Within optB88-vdW//rev-vdW-DF2, chd adsorbed on Rh(111) precovered with 1.9 (EtCp) per nm² (1.57 nm² cell, chd: 1,3-cyclohexadiene) (remark: the same calculation in rev-vdW-DF2 missed its lab check on clean surfaces) is found to have an adsorption energy (negative if bound) of -2.02 eV. Within HISS, interstitial O near the interface of amorphous SiO2 on amorphous InGaZnO4 (1.8 Å into the amorphous InGaZnO4 from interface 1, bonded to 1 In + 1 Si + 1 Zn at charge +2, bonded to 1 In + 1 Si + 1 Zn at charge -2, Fermi level at the VBM of amorphous InGaZnO4, against O2 molecules) (remark: one site in one model; the defect moves or rebonds away from this site; not converged with the cell's size; not checked against measurements) is found to have a formation energy (charge +1) of -1.30 eV and a formation energy (charge 0) of 0.92 eV. The In_Ga-O_i complex in β-Ga2O3 (space group C2/m, #12) (charge -1, spin 1/2, on the Ga site with 6 O at a mean 2.00 Å, about C1 symmetry, nucleus: Ga with 6 O at 1.92 to 2.13 Å, 2.68 Å from the atom with the most spin) was studied in r²SCAN on HSE06 geometries (remark: this charge is never the stable one), where its quadrupole coupling eQVzz/h of ⁶⁹Ga equals 18.2 MHz and its net spin on the atom (in its Voronoi cell) equals -0.003 electrons. An In atom (bonded to 4 O; to 5 O without the defect; 3.33 Å from the defect) at interstitial H (charge -1; as a hydroxyl; nearest metals In at 2.5 Å, In at 2.7 Å, In at 2.8 Å, In at 3.2 Å and In at 3.3 Å) in amorphous InGaZnO_x (In/Ga/Zn molar ratio 4/1/1) was studied in r²SCAN (remark: such values missed their lab check, which had only other elements; a learned potential made the glass; metals trap two of the electrons, and in HSE06 such forms are almost never as stable as charge +1; includes a lasting rearrangement of the glass), where its quadrupole coupling C_Q of ¹¹⁵In equals -256 MHz and its field-gradient asymmetry η equals 0.50. The Ta_Hf-V_O complex in ordered Hf0.5Zr0.5O2 (space group Pc, #7) (polar orthorhombic phase, Hf and Zr in alternate (001) planes, charge -3, on the O site with 2 Zr at 2.04 to 2.16 Å and 1 Hf at 2.13 Å) was studied in r²SCAN (remark: such values missed their lab check), where its initial-state O 1s binding-energy shift from the perfect crystal (one atom 2.2 Å from the defect's centre) equals -0.26 eV, its initial-state O 1s binding-energy shift from the perfect crystal (one atom 2.4 Å from the defect's centre, the 3rd highest in value of 3 sorts there) equals -0.33 eV, its initial-state O 1s binding-energy shift from the perfect crystal (one atom 2.4 Å from the defect's centre, the 2nd highest in value of 3 sorts there) equals -0.20 eV, its initial-state O 1s binding-energy shift from the perfect crystal (one atom 2.4 Å from the defect's centre, the highest in value of 3 sorts there) equals 0.04 eV, its initial-state O 1s binding-energy shift from the perfect crystal (one atom 2.5 Å from the defect's centre) equals -0.43 eV and its initial-state O 1s binding-energy shift from the perfect crystal (one atom 3.2 Å from the defect's centre, the lower in value of 2 sorts there) equals -0.41 eV. The B_i defect in quartz (O2Si) (space group P3221, #154) (net spin 1 μB at charge 0 and 0 μB at charge -1, in a metastable form at charge -1) was studied in HSE (remark: one charge is never the lowest (negative U)), where its transition level above valence band (0/-1) equals 5.91 eV and its transition level below conduction band (0/-1) equals 1.91 eV. The La_Cd defect in zinc-blende CdTe (space group F-43m, #216) was studied in DD-RSH-CAM, where its distance from the La atom to its nearest neighbour, Te (charge +1) equals 3.04 Å and its displacement of the La atom from the lattice site (charge +1) equals 0.17 Å. Within r²SCAN+rVV10, a wurtzite-type Al0.86B0.14N(0001) capacitor with N-terminated NbN(111) electrodes at zero bias (8 cation planes thick, ordered alloy with zigzag chains of the rarer cation, rock-salt NbN strained to fit the film, single domain) (remark: not checked against measurements; an electrode reconstructed; an interface reacted) is found to have an out-of-plane electric field in the film (negative if it opposes the polarization) of -5.5 MV/cm.